Q: What does HLE17 give for Zn2SiO4 (I-42d) (at 2.5 GPa)?
A: The calculated E_g^dir is 4.250 eV.
In experiments on Zn2SiO4 (willemite, R-3) at ambient pressure, the band gap is 5.4 eV.

Task: estimate the TASK result for ordered BaGeAs0.5P1.5 (C2) (+1.6% uniaxial strain along [001]).
Answer: calculated E_g^dir 1.479 eV